Computed values

Compound  Space group  Case  experiment  Functional  Remark  Result
Zn$_{2}$CrO$_{4}$  No. 15  -  -  HSE06 hybrid DFT  -  largest spin moment on one atom 1.882 μB
tetragonal CaTiO$_{3}$  No. 140  +0.75% shear strain between [100] and [001]  -  r2SCAN meta-GGA  -  energy relative to the unstrained cell 0.221 meV/atom; shear stress 0.874 GPa
MgCd2HgS4  P3m1  -  -  PET-OMat-S (machine-learned potential)  -  volume 26 Å³/atom
Na$_{3}$Ba$_{3}$As$_{2}$Bi  No. 189  -  -  DFT (PBEsol)  -  volume 31 Å³/atom
MgHg$_{2}$SSe$_{2}$  No. 36  -  -  HSE06 hybrid DFT  doubtful: it includes the strain energy of another functional's geometry  energy of formation -0.7 eV/atom
C$_{7}$H$_{8}$O$_{2}$Te  No. 2  -  -  DFT (PBEsol)  doubtful: it includes the strain energy of another functional's geometry  energy of formation -0.1 eV/atom
Co$_{5}$Pd$_{3}$  No. 25  -  -  EAM (force field)  -  lowest optical phonon at the zone centre (negative if imaginary) 64.18 cm⁻¹
Ca$_{3}$LaPd$_{4}$  No. 123  -  -  MACE-MPA-0 (machine-learned potential)  -  lowest optical phonon at the zone centre (negative if imaginary) 38.73 cm⁻¹
CdSe  No. 152  -  CdSe (hexagonal, P63mc): band gap 1.74 eV  WC  -  calculated band gap 0.0 eV
InSnSe  No. 166  -  -  r²SCAN+rVV10  -  calculated band gap 0.0 eV
CoAu5In2Bi2  P3m1  -  -  PET-OMat-S (machine-learned potential)  -  lowest optical phonon at the zone centre (negative if imaginary) 23.20 cm⁻¹
VSiSe  P4/nmm  on the lattice of NbSiSe  -  HSE06 hybrid DFT  -  calculated band gap 0.0 eV
IrGe  P63/mmc  -  -  HSE06 hybrid DFT  -  density of states within about 0.2 eV of the Fermi level 0.290 states/eV per atom; mean Fermi velocity 9.850 10⁵ m/s; shear modulus (Hill average) 76.51 GPa; Young's modulus (Hill average) 205.0 GPa; energy relative to the Pnma structure 81.40 meV/atom; Poisson's ratio (Hill average) 0.340
Li$_{2}$CdSiS$_{2}$Te$_{2}$  No. 5  -  -  HSE06 hybrid DFT  -  energy of formation -0.8 eV/atom
Zr$_{3}$C$_{2}$  No. 127  on the lattice of Zr3B2  -  v2-sregTM  -  calculated band gap 0.0 eV
NpAl$_{3}$  No. 221  +1.5% uniaxial strain along [110]  -  r2SCAN meta-GGA  not the ground state  net moment 0.9 μB/atom
ordered ZrCo$_{2}$Mg$_{0.5}$Zn$_{0.5}$  No. 38  -  -  HSE06 hybrid DFT  -  volume 14 Å³/atom
Hf$_{2}$Zr$_{4}$FeSn$_{2}$  No. 38  -  -  HISS  -  calculated band gap 0.0 eV
Bi2CF2  P-3m1  on the lattice of Y2CF2  -  r2SCAN meta-GGA  -  bulk modulus 183 GPa
Mg$_{2}$ScBiO$_{6}$  No. 146  -  -  DFT-LDA  -  mean electron mass 0.50 m_e
Nb$_{5}$MnAu$_{4}$  No. 123  -  -  optB86b-vdW  -  density of states within about 0.2 eV of the Fermi level 0.957 states/eV per atom
Mg4Ta2Pd3Pt3  P4/mmm  -  -  r²SCAN+rVV10  -  density of states within about 0.4 eV of the Fermi level 0.413 states/eV per atom
Nb$_{2}$Sn$_{3}$S$_{2}$Se$_{8}$  No. 156  -  -  rev-vdW-DF2  -  volume 24 Å³/atom
Sn$_{3}$Zn$_{4}$SeTe$_{6}$  No. 12  -  -  r2SCAN meta-GGA  -  volume 27 Å³/atom